DFT results

At the PET-OMat-S (machine-learned potential) level, monoclinic In2Au3Sn2 [No. 12] (remark: doubtful: it relaxed to a cell whose proportions differ from the given one's by over 8%; without LO-TO splitting) shows a highest zone-center phonon frequency of 122 cm⁻¹.
According to PET-OMat-S (machine-learned potential), HfSiC2 [P3m1] (remark: without LO-TO splitting) has a highest zone-center phonon frequency of 827 cm⁻¹.